Within DFT-HSE06, full-Heusler MnCo$_2$Al(110) surface (8.0 Å film) (remark: doubtful: it includes the strain energy of another functional's geometry) is found to have a surface energy of 1.69 J/m2.

wurtsalt ZnZrN$_2$(11$\bar{2}$0) surface (4.9 Å film) was studied in DFT-r2SCAN, where its surface energy equals 1.69 J/m2.

Within DFT-r2SCAN, Y$_2$ScAu(010) surface [Imm2] (12.7 Å film) is found to have a surface energy of 1.04 J/m2.

Within HSE12s, MgIr$_2$Zn$_6$(11$\bar{2}$0) surface [R$\bar{3}$m] (14.6 Å film) (remark: doubtful: it includes the strain energy of another functional's geometry) is found to have a surface energy of 1.02 J/m2.

The (110) surface of In2SbTe [P4/mmm] (6.1 Å film) was studied in MACE-MPA-0 (machine-learned potential), where its surface energy equals 0.17 J/m2.

Within r2SCAN+SOC, the (110) surface of MgTaIrZn [F-43m] (8.9 Å film) is found to have a surface energy of 1.86 J/m2.

Y$_5$PdIn$_4$(101) surface [P4/mmm] (6.9 Å film) was studied in PET-OMAD-S (machine-learned potential), where its surface energy equals 1.11 J/m2.

NbV$_2$C(010) surface [Cmcm] (13.2 Å film) was studied in DFT-HSE06 (remark: doubtful: it includes the strain energy of another functional's geometry), where its surface energy equals 3.20 J/m2.

Sc$_4$CoPd$_2$Zn(10$\bar{1}$0) surface [R$\bar{3}$m] (5.3 Å film) was studied in mBEEF (remark: doubtful: it includes the strain energy of another functional's geometry), where its surface energy equals 1.48 J/m2.

Within r2SCAN+D4, Ca$_3$Al$_2$O$_6$(101) surface [I4/mmm] (10.8 Å film) is found to have a surface energy of 1.18 J/m2.

MgRh$_2$Zn$_2$(100) surface [P4/mbm] (10.3 Å film) was studied in r2SCAN+SOC, where its surface energy equals 1.71 J/m2.

Within DFT-PBEsol, LiCaSn(11$\bar{2}$0) surface [P$\bar{6}$m2] (7.3 Å film) is found to have a surface energy of 0.84 J/m2.

Within PET-MAD-S 1.6 (machine-learned potential), alpha-AgAlO$_2$(10$\bar{1}$0) surface (5.0 Å film) is found to have a surface energy of 1.67 J/m2.

Within r2SCAN+rVV10, IrAl$_3$(0001) surface [P6$_3$/mmc] (15.5 Å film) (remark: doubtful: it includes the strain energy of another functional's geometry) is found to have a surface energy of 1.73 J/m2.

Within vdW-DF2, the (100) surface of Y2RuF2 [I4/mmm] (12.2 Å film) (remark: doubtful: it includes the strain energy of another functional's geometry) is found to have a surface energy of 1.14 J/m2.

Within DFT-r2SCAN, Ni$_2$PtF$_8$(001) surface [C2/m] (8.3 Å film) (remark: not the ground state) is found to have a surface energy of 0.23 J/m2.

Within DFT-PBEsol, MnNi$_4$Ge(100) surface [C2/m] (15.0 Å film) is found to have a surface energy of 2.49 J/m2.

Cs2InBiI6(10-10) surface [R-3] (slab thickness = 5.1 Å) was studied in DFT-r2SCAN, where its surface energy equals 0.14 J/m2.

The (100) surface of Ba4Bi2S [C2/m] (12.3 Å film) was studied in PET-OMat-S+D3(BJ) (machine-learned potential), where its surface energy equals 0.55 J/m2.

Pb$_2$SnSTe$_2$(11$\bar{2}$0) surface [P3m1] (8.8 Å film) was studied in PET-OMat-S (machine-learned potential), where its surface energy equals 0.16 J/m2.

Within PET-OMat-S+D3(BJ) (machine-learned potential), Ti$_2$Pt$_2$GaSb(110) surface [I$\bar{4}$2d] (6.4 Å film) is found to have a surface energy of 2.10 J/m2.

ordered Hf$_{0.5}$Zr$_{0.5}$Ge(010) surface [Pmc2$_1$] (10.7 Å film) was studied in PET-OMAD-S (machine-learned potential), where its surface energy equals 2.08 J/m2.

Within vdW-DF-cx, Y$_5$Bi$_4$Se(100) surface [I4/m] (14.5 Å film) (remark: doubtful: it includes the strain energy of another functional's geometry) is found to have a surface energy of 0.96 J/m2.

The (100) surface of Ta8Sn [I4/mmm] (14.7 Å film) was studied in r2SCAN+SOC (remark: doubtful: it includes the strain energy of another functional's geometry), where its surface energy equals 3.11 J/m2.